{"compound": "TaSiC2", "space_group": "P-4m2", "system": "neutral C vacancy (next to 2 Si and 2 Ta), 32-atom cell", "method": "r²SCAN", "DOS near E_F (about ±0.4 eV) [states/eV per atom]": 0.308}
{"compound": "Pt₂Sn₃", "space_group": "P6₃/mmc, No. 194", "system": "Lu_Sn (10-fold site), dopant: Lu, 4.17%", "method": "mBEEF", "DOS near E_F (about ±0.4 eV) [states/eV per atom]": 0.303}
{"compound": "FeCoSi", "space_group": "Pnma, No. 62", "method": "r²SCAN", "DOS near E_F (about ±0.4 eV) [states/eV per atom]": 0.709, "spin polarization near E_F [%]": -49.38, "maximum site-projected spin moment [Bohr magnetons]": 2.295}
{"compound": "LaPdCd", "space_group": "P31m", "system": "neutral Cd-on-La antisite, 27-atom cell", "method": "PBEsol", "DOS near E_F (about ±0.4 eV) [states/eV per atom]": 0.665}
{"compound": "Y₂Ir₄CoSi₃", "space_group": "P4̄m2, No. 115", "system": "Ag_Ir (site 1 of 3), on 1 of 16 sublattice sites", "method": "r²SCAN", "DOS near E_F (about ±0.4 eV) [states/eV per atom]": 0.488, "spin polarization near E_F [%]": -0.17, "total spin moment m_s of the cell [Bohr magnetons]": 7.887, "maximum site-projected spin moment [Bohr magnetons]": 2.025}
{"compound": "Hf2Zr3Se7Te3", "space_group": "P1", "system": "P substituting for Se (site 4 of 7), 1 in 14", "method": "r²SCAN", "DOS near E_F (about ±0.4 eV) [states/eV per atom]": 0.148}
{"compound": "LaAu₂ZnAl₂", "space_group": "C2/m, No. 12", "system": "Cd_Au, on 1 of 8 sublattice sites", "method": "PBEsol", "DOS near E_F (about ±0.4 eV) [states/eV per atom]": 0.466}
{"compound": "YPd₅Al", "space_group": "P4/mmm, No. 123", "system": "Ag_Pd (12-fold site), on 1 of 20 sublattice sites", "method": "PBEsol", "DOS near E_F (about ±0.4 eV) [states/eV per atom]": 0.340}
{"compound": "Sc3Fe8Ga", "space_group": "R3m", "system": "Pt substituting for Fe (site 2 of 4), 4.17% Pt", "method": "PBEsol", "DOS near E_F (about ±0.4 eV) [states/eV per atom]": 0.854, "spin polarization near E_F [%]": -9.65, "total spin moment m_s of the cell [Bohr magnetons]": 33.08, "maximum site-projected spin moment [Bohr magnetons]": 1.741}
{"compound": "Pt4SSe4Te3", "space_group": "Cm", "system": "neutral Se vacancy (site 4 of 4), 24-atom cell", "method": "rev-vdW-DF2", "DOS near E_F (about ±0.4 eV) [states/eV per atom]": 0.320}
{"compound": "HfRhSi", "space_group": "Pnma, No. 62", "system": "neutral V_Hf, 24-atom simulation cell", "method": "r²SCAN", "DOS near E_F (about ±0.4 eV) [states/eV per atom]": 0.554}
{"compound": "TaW₅Mo₃", "space_group": "P1̄, No. 2", "system": "neutral V_Mo (site 1 of 4), 36-atom simulation cell", "method": "HSEsol", "DOS near E_F (about ±0.4 eV) [states/eV per atom]": 0.398}
{"compound": "Pt₈AgAu", "space_group": "P2/m, No. 10", "method": "PBEsol", "DOS near E_F (about ±0.4 eV) [states/eV per atom]": 1.217, "G_VRH [GPa]": 62.98, "Young's modulus (Voigt–Reuss–Hill average) [GPa]": 174.5, "maximum phonon frequency at Γ (simulation cell) [cm^-1]": 209.3, "energy relative to the composition-weighted average of Pt₄Ag and Pt₄Au in their R3̄m forms [meV/atom]": -5.824, "polycrystalline Poisson's ratio ν (Hill average)": 0.385}
{"compound": "MoSi₂C₃", "space_group": "P6₃mc, No. 186", "system": "neutral Cuᵢ, 48-atom simulation cell", "method": "PBEsol", "DOS near E_F (about ±0.4 eV) [states/eV per atom]": 0.335}
{"compound": "A15 Mo₃Si", "space_group": "Pm3̄n, No. 223", "system": "Pd_Si, dopant: Pd, 12.5%", "method": "HSE06", "DOS near E_F (about ±0.4 eV) [states/eV per atom]": 0.382}
{"compound": "D022 TaAl₃", "space_group": "I4/mmm, No. 139", "system": "Hg_Al (site 1 of 2), on 1 of 27 sublattice sites", "method": "optB88-vdW", "DOS near E_F (about ±0.4 eV) [states/eV per atom]": 0.208}